Simulation summary

* cerium-doped ZrO₂, antipolar orthorhombic phase (Pbca), dopant concentration 6.25% of cation sites, clamped to the polar phase's (111) plane at -2% biaxial strain, in its own lowest orientation, one quasi-random Zr30Ce2O64 cell: r²SCAN+rVV10 (remark: not checked against measurements) total energy relative to the ferroelectric orthorhombic (Pca2_1) film -12.1 meV per formula unit
* monoclinic (P21/c) Hf0.5Zr0.5O2 with Ce on 6.25% of the cation sites, clamped to the polar phase's (001) plane at 0% biaxial strain, in its own lowest orientation, one quasi-random Hf15Zr15Ce2O64 cell: r2SCAN meta-GGA (remark: not checked against measurements) total energy relative to the ferroelectric orthorhombic (Pca2_1) film -33.4 meV per formula unit
* antipolar Pbca phase of ZrO₂ with Y substituted on 6.25% of the cation sites and 1.56% of the O sites vacant for charge compensation, clamped to the polar phase's (001) plane at -3% biaxial strain, in its own lowest orientation, one quasi-random Zr30Y2O63 cell: r²SCAN+rVV10 (remark: not checked against measurements) total energy relative to the ferroelectric orthorhombic (Pca2_1) film -81.1 meV per formula unit
* titanium-doped ZrO₂, antipolar orthorhombic phase (Pbca), dopant concentration 6.25% of cation sites, clamped to the polar phase's (001) plane at -1% biaxial strain, in its own lowest orientation, one quasi-random Zr30Ti2O64 cell: r2SCAN meta-GGA (remark: not checked against measurements) total energy relative to the ferroelectric orthorhombic (Pca2_1) film -11.5 meV per formula unit
* vacancy-compensated Sc-doped Pca2₁ ZrO₂, Sc on 6.25% of cation sites and vacancies on 1.56% of O sites, clamped to the polar phase's (111) plane at -3% biaxial strain, in its own lowest orientation, one quasi-random Zr30Sc2O63 cell: r²SCAN+rVV10 (remark: not checked against measurements) total energy relative to the ferroelectric orthorhombic (Pca2_1) film -1.5 meV per formula unit
* antipolar Pbca phase of Hf₀.₅Zr₀.₅O₂ with Sc substituted on 6.25% of the cation sites and 1.56% of the O sites vacant for charge compensation, clamped to the polar phase's (111) plane at -2% biaxial strain, in its own lowest orientation, one quasi-random Hf15Zr15Sc2O63 cell: r²SCAN+rVV10 (remark: not checked against measurements) total energy relative to the ferroelectric orthorhombic (Pca2_1) film -18.1 meV per formula unit
* antipolar Pbca phase of HfO₂ with Ca substituted on 3.12% of the cation sites and 1.56% of the O sites vacant for charge compensation, clamped to the polar phase's (001) plane at +1% biaxial strain, in its own lowest orientation, one quasi-random Hf31CaO63 cell: r²SCAN+rVV10 (remark: not checked against measurements) total energy relative to the ferroelectric orthorhombic (Pca2_1) film -22.1 meV per formula unit
* monoclinic P21/c Hf₀.₅Zr₀.₅O₂ with 3.12% cation-site Mg doping and 1.56% of O sites vacant for charge compensation, clamped to the polar phase's (001) plane at +2% biaxial strain, in its own lowest orientation, one quasi-random Zr16Hf15MgO63 cell: DFT-LDA (remark: not checked against measurements) total energy relative to the ferroelectric orthorhombic (Pca2_1) film -74.6 meV per formula unit